Computed values

We ran revPBE on NaBiZrTiO6 [Cm] (remark: doubtful: it includes the strain energy of another functional's geometry) and found that its ΔE_mix vs. C2/m NaBiTi₂O₆ and C2/m NaBiZr₂O₆ is 1.470 meV per atom.